Simulation summary

1. CsCuSe (Cmcm): DFT-r2SCAN magnetic moment 0.00 Bohr magnetons per atom
2. LiPd2CuH (P4/mmm): DFT-r2SCAN magnetic moment 0.00 Bohr magnetons per atom
3. AlNaPo$_{2}$ (I4/mcm): r²SCAN+rVV10 magnetic moment 0.00 Bohr magnetons per atom
4. Al$_{9}$CaNi (P6$_{3}$/mmc): DFT-r2SCAN magnetic moment 0.00 Bohr magnetons per atom
5. LaSr$_{2}$Te$_{3}$ (I4/mmm): DFT-r2SCAN magnetic moment 0.00 Bohr magnetons per atom
6. CuHfTe$_{3}$Tl (Cmcm): r²SCAN+rVV10 magnetic moment 0.00 Bohr magnetons per atom
7. Nb$_{3}$Os (P4/mmm): DFT-r2SCAN magnetic moment 0.00 Bohr magnetons per atom
8. Al$_{2}$Ru$_{2}$Ta (I4/mmm): DFT-PBEsol magnetic moment 0.00 Bohr magnetons per atom
9. Cd$_{2}$In$_{37}$Rh$_{5}$ (P422): DFT-r2SCAN magnetic moment 0.00 Bohr magnetons per atom
10. B$_{2}$O$_{6}$RaSn (R-3): r²SCAN+rVV10 magnetic moment 0.00 Bohr magnetons per atom
11. rhombohedral BiI$_{3}$: r²SCAN+rVV10 magnetic moment 0.00 Bohr magnetons per atom
12. CaLaN$_{2}$Sr (P3m1): DFT-r2SCAN magnetic moment 0.00 Bohr magnetons per atom
13. AcPtSn (P-62m): DFT-r2SCAN magnetic moment 0.00 Bohr magnetons per atom
14. AlO$_{6}$RbSi$_{2}$ (P2$_{1}$): DFT-r2SCAN magnetic moment 0.00 Bohr magnetons per atom
15. As$_{2}$Au$_{2}$CuK$_{3}$ (C2/m): DFT-r2SCAN magnetic moment 0.00 Bohr magnetons per atom
16. BF$_{4}$NO$_{2}$ (R3m): optB86b-vdW magnetic moment 0.00 Bohr magnetons per atom